Simulation summary

| Compound | Space group | Functional | Remark | ΔE$_f$ [eV/atom] |
|---|---|---|---|---|
| As4 B5 In2 P3 | R3m, #160 | PET-OMAD-S (machine-learned potential) | - | 0.1 |
| Sc2Ni2Si | Immm | r2SCAN+rVV10 | doubtful: it includes the strain energy of another functional's geometry | -0.7 |
| Hf1 Se2 Sn1 Te2 | P3m1, #156 | r2SCAN+rVV10 | - | -0.8 |
| Mn2OsAl3 | P4/mmm | LDA | doubtful: it includes the strain energy of another functional's geometry | -0.2 |
| In7 Sn2 | P-31m, #162 | r2SCAN+SOC | - | 0.0 |
| Ir1 Pt3 | Pm-3m, #221 | PBEsol | - | 0.1 |
| As3 Bi1 Pd4 Zr3 | I222, #23 | PET-OMAD-S (machine-learned potential) | - | -0.6 |
| N4 Nb1 Y3 | Cmmm, #65 | r2SCAN+SOC | doubtful: it includes the strain energy of another functional's geometry | -1.7 |
| As1 Ca2 K2 P1 | P4mm, #99 | PBEsol | - | -0.8 |
| Ac1 Ag2 B1 S3 Se1 | P1, #1 | vdW-DF2 | - | -0.9 |
| Cs1 Se4 Tl1 Y2 | P-6m2, #187 | r2SCAN | - | -1.8 |
| As2 Ba1 La1 Ni2 | P-3m1, #164 | HSE06 | - | -1.0 |